We ran transition-state theory on optB88-vdW//r2SCAN+rVV10 (no better than guessing on published processes) on the initial uptake of TiCl4 with no inhibitor on TiN(111) with a full O layer on the sites of the next N layer and one third of the O terminated by H, versus amorphous TiO2 (4.1 OH/nm²) (precursor at 10 Pa) (remark: r2SCAN+rVV10 missed its lab check on sticking probabilities; first steps on ideal surfaces, not a film's selectivity; one patch of a glass that a learned potential made; this approach missed its lab check on selectivity; uptake on TiO2 may be too high) and found that its log10 of the uptake rate on oxidised TiN over that on TiO2 at 150 °C is 0.0, its log10 of the uptake rate on oxidised TiN over that on TiO2 at 250 °C is -0.2 and its log10 of the uptake rate on oxidised TiN over that on TiO2 at 350 °C is -0.6.